DFT results

compound  system  theory  remark  Al 2p3/2 CLS relative to the substrate component [eV]  initial-state contribution to the substrate-referenced aluminum 2p3/2 binding-energy shift [eV]  Al 2p3/2 XPS shift due to final-state effects, measured from the substrate's own peak [eV]
amorphous Al2O3 with 7.2 OH per nm²  surface Al atom (bonded to 5 O, and to O of the adsorbate; 2.0 Å below the adsorbate-free surface's top heavy atom) beside intact adsorbed RuCpEt(CO)2, coverage 0.90 per nm²  r2SCAN ΔSCF on r2SCAN+rVV10 geometries  its lab check passed, but had no case like this; one small patch, and a learned potential made the glass; the surface is metastable, as it has a lower form  0.84  0.74  0.10